Y$_7$RuI$_{12}$ (yttrium ruthenium iodide) (R$\bar{3}$, no. 148)
functional: r2SCAN+rVV10
volume magnetization μ$_{0M}$: 0.016 T
spin polarization ratio at the Fermi level: -54 %

germanium arsenide (R3m, no. 160)
functional: r2SCAN+rVV10
per-atom electron population of the occupied Ge(4s) states: 1.3
centre of gravity of the occupied Ge 4s states with respect to the Fermi energy: -9.87 eV
per-atom electron population of the occupied Ge(4p) states: 2.5
per-atom electron population of the occupied As(4s) states: 1.7
centre of gravity of the occupied As 4s states with respect to the Fermi energy: -11.17 eV
per-atom electron population of the occupied As(4p) states: 3.4

scheelite-type NH$_4$TcO$_4$
functional: r2SCAN+rVV10
16 component of the elastic stiffness tensor in Voigt notation: -4.9 GPa

BaAgGe2 (Cmcm)
functional: r2SCAN meta-GGA
unscreened plasma energy of the conduction electrons: 3.21 eV
minimum unscreened ħω_p over polarizations: 1.04 eV
ħω of the lowest plasmon: 11.36 eV
solar absorptance α$_s$ (opaque): 54 %
daylight transmittance of a 10 nm film: 34 %
width of the hyperbolic region: 0.62 eV

C13H18ClNO2 (P-1)
functional: r2SCAN+rVV10 shifted to the HSE06 gap
long-wavelength refractive index: 1.77
high-frequency dielectric constant ε$_∞$: 3.13
n at 589 nm: 1.83
optical anisotropy Δn in the long-wavelength limit: 0.439
birefringence Δn at 589 nm: 0.542
ν$_d$: 16

Li2CrTiO4 (Pnma)
functional: r2SCAN+U
formation energy per atom: -2.62 eV atom⁻¹

La3IrGa3Sn2 (P-62m)
functional: r2SCAN meta-GGA
per-atom electron population of the occupied La(5d) states: 2.2
centre of gravity of the occupied La 5d states with respect to the Fermi energy: -2.44 eV
per-atom electron population of the occupied La(4f) states: 0.2
centre of gravity of the occupied La 4f states with respect to the Fermi energy: -1.90 eV
per-atom electron population of the occupied Ir(5d) states: 7.9
centre of gravity of the occupied Ir 5d states with respect to the Fermi energy: -2.86 eV

Ba$_3$SrNb$_2$O$_9$ (barium strontium niobium oxide) (P6$_3$/mmc, no. 194)
functional: r2SCAN meta-GGA
mean Bader charge on barium atoms: 1.61 e
mean Bader charge on strontium atoms: 1.62 e
mean Bader charge on niobium atoms: 2.77 e
mean Bader charge on oxygen atoms: -1.33 e

C$_9$H$_{10}$N$_4$O$_2$S (P$\bar{1}$, no. 2)
functional: r2SCAN+rVV10
per-atom electron population of the occupied N(2p) states: 3.6
nitrogen 2p band centre (filled states only, valence band top at zero): -4.32 eV
per-atom electron population of the occupied S(3p) states: 3.8
sulfur 3p band centre (filled states only, valence band top at zero): -2.74 eV

intermetallic LaScZnAl (F$\bar{4}$3m, no. 216)
functional: r2SCAN meta-GGA
λ at the reflectance dip: 520 nm
dip reflectance: 51 %

CaGa6Se10 (C2)
functional: r2SCAN+rVV10
average QTAIM atomic volume of Ca: 14.4 Å^3
average QTAIM atomic volume of Ga: 13.9 Å^3
average QTAIM atomic volume of Se: 33.5 Å^3

TlReCl$_6$ (thallium rhenium chloride) (R$\bar{3}$, no. 148)
functional: r2SCAN+rVV10
mean Bader charge on thallium atoms: 0.82 e
mean Bader charge on rhenium atoms: 1.98 e
mean Bader charge on chlorine atoms: -0.47 e